Simulation summary

cubic Y2O3 (Ia-3), vacancy of O next to a vacancy of O, charge -1, spin 1/2, about C2 symmetry, nucleus: Y with 6 O at 2.24 to 2.38 Å, 3.95 Å from the atom with the most spin, mean of 2 alike / hybrid DFT (HSE06) (remark: hardly checked against measurements for such a metal; the orbital term is left out, and may be large; the isotropic part lacks core polarization) / ⁸⁹Y hyperfine A-tensor eigenvalue of smallest magnitude -1.86 MHz / ⁸⁹Y HFC principal value (middle in magnitude) -2.44 MHz / ⁸⁹Y hyperfine A-tensor eigenvalue of largest magnitude -5.46 MHz